First-principles data

bond scission of adsorbed CF₃C(O)O that gives CF₃CO* and O* on iridium (100)
functional: harmonic transition-state theory on optB88-vdW//rev-vdW-DF2
remark: the same calculation in rev-vdW-DF2 missed its lab check on barriers
base-10 logarithm of the forward reaction rate constant in s⁻¹ at 200 °C: 7.1
base-10 logarithm of the forward reaction rate constant in s⁻¹ at 300 °C: 8.0
base-10 logarithm of the forward reaction rate constant in s⁻¹ at 400 °C: 8.7
log10 of the backward rate constant in site⁻¹ s⁻¹ at 300 °C and unit coverages: 6.8

elementary step NH₃* + Cl* ⟶ NH₂* + HCl* on Cl-precovered Ru(0001) at 5.9 Cl per nm², supercell area of 1.02 nm²
functional: harmonic transition-state theory on r²SCAN+rVV10//rev-vdW-DF2
remark: the same calculation in rev-vdW-DF2 missed its lab check on clean surfaces' barriers
base-10 logarithm of the per-site forward rate constant in s⁻¹ at 200 °C and unit coverages: -7.8
base-10 logarithm of the per-site forward rate constant in s⁻¹ at 300 °C and unit coverages: -4.3
base-10 logarithm of the per-site forward rate constant in s⁻¹ at 400 °C and unit coverages: -1.9
log10 of the backward rate constant in site⁻¹ s⁻¹ at 300 °C and unit coverages: 8.4